Simulation summary

Crystal & Symmetry & Case & Functional & Result \\
\hline
BiPSb2Sc4 & P-3m1, no. 164 & - & GGA-PBEsol & bulk modulus 77 GPa \\
TaRu2RhAl2 & P4mm & - & SG4 & average volume per atom 14.1 Å³/atom \\
AsB4GaSb4 & Cm, no. 8 & - & r²SCAN & average volume per atom 19.0 Å³/atom \\
AsGa3PSb & P3m1, no. 156 & P3m1 ordering, 8% unlike pairs & GGA-PBEsol & E_f -0.22 eV atom⁻¹ \\